YbSrSi4N7 in P63mc
functional: r²SCAN and HSE06
infrared intensity I_IR of the strongest IR-active phonon: 3890 km/mol
total integrated IR intensity: 16319 km/mol
frequency of the highest polar LO mode: 1078 cm⁻¹